| Compound | Symmetry | Theory | Adsorption energy of CO in the RPA [eV] |
|---|---|---|---|
| orthorhombic NiTiAs₂ (001) surface | Pnma | RPA, on RPBE's structures | -0.67 |